First-principles data

compound & symmetry & theory & result \\
\hline
Zr6Pb2Se (zirconium lead selenide) & No. 189 & r²SCAN & rigidity modulus 48 GPa; elastic modulus 126 GPa \\
NaTl2AlF6 (sodium thallium aluminum fluoride) & No. 225 & HSE06 & ΔH_f -2.84 eV/atom \\
CsSH & No. 26 & r²SCAN & average volume per atom 26.3 Å3/atom \\
Al3AsO6 & R-3 & r2SCAN+rVV10 & calculated bandgap 4.31 eV \\